Calculated properties

| crystal | symmetry | system | functional | threshold energy for strong absorption (10 per micrometer) [eV] | reflectivity R(λ = 589 nm) [%] | index of refraction at 589 nm | optical extinction coefficient at a wavelength of 589 nm | index of refraction at 193 nm | optical extinction coefficient at a wavelength of 193 nm | lab value |
|---|---|---|---|---|---|---|---|---|---|---|
| Mg2SrSb2 | I4/mmm, No. 139 | - | MN15-L | 1.641 | 42.87 | 4.209 | 1.528 | 0.768 | 2.035 | - |
| beryllium telluride | P4_2/mnm, No. 136 | - | evGW0@r²SCAN | 4.780 | 19.31 | 2.568 | 0.000 | 3.120 | 3.281 | BeTe (F-43m): refractive index 2.65 (at 589 nm) |
| CsKMgSe2 | I-4m2 | - | HSE12 | 3.760 | 12.55 | 2.098 | 0.000 | 1.858 | 1.358 | - |
| PbSrLi2As2 | P-3m1, No. 164 | keeping the Li2SrPbSb2 lattice | DFT (r2SCAN) | 1.271 | 58.38 | 5.135 | 3.423 | 1.200 | 1.687 | - |
| AuLiO2 | C2/m, No. 12 | - | TASK | 2.791 | 18.00 | 2.474 | 0.000 | 1.683 | 0.796 | - |
| BeO | P42/mnm | - | TM | 7.936 | 7.210 | 1.734 | 0.000 | 1.917 | 0.000 | BeO (hexagonal, P63mc): refractive index 1.719 (293 K) |
| SrHgF4 | P4/mmm | on the lattice of CaHgF4 | hybrid DFT (HSE06) | 6.295 | 4.627 | 1.548 | 0.000 | 1.775 | 0.172 | - |
| Mg2CaNSb | P4/mmm, No. 123 | - | mTASK | 2.148 | 25.98 | 3.005 | 0.448 | 1.638 | 2.246 | - |
| NaBC | P6_3/mmc, No. 194 | - | HSEsol | 2.120 | 32.95 | 3.649 | 0.397 | 2.091 | 0.270 | - |
| LuAgF4 | P4/mmm | - | PBE0-1/3 | 9.255 | 4.098 | 1.508 | 0.000 | 1.601 | 0.001 | - |
| NbAlMgSrO6 | F-43m, No. 216 | - | hybrid DFT (HSE06) | 5.252 | 11.52 | 2.027 | 0.000 | 2.170 | 1.542 | - |
| La2Sr3O5Te | P4/mmm, No. 123 | - | r²SCANh | 4.244 | 14.35 | 2.219 | 0.026 | 1.983 | 1.566 | - |
| AlSb2O4Br | P4/mmm | - | TASK | 4.102 | 15.49 | 2.298 | 0.000 | 2.978 | 1.959 | - |
| KBC | P6_3/mmc, No. 194 | - | HSEsol | 1.717 | 40.06 | 2.945 | 2.022 | 2.026 | 0.976 | - |
| HfSr2S4 | I4/mmm, No. 139 | keeping the Ba2HfS4 lattice | r²SCANh | 3.002 | 20.58 | 2.660 | 0.010 | 2.281 | 1.375 | - |
| potassium hexafluorotitanate(IV) | Fm-3m, No. 225 | - | DFT-PBEsol | 5.290 | 5.429 | 1.608 | 0.000 | 1.601 | 0.356 | K2TiF6 (P-3m1): refractive index 1.475 (at 589 nm) |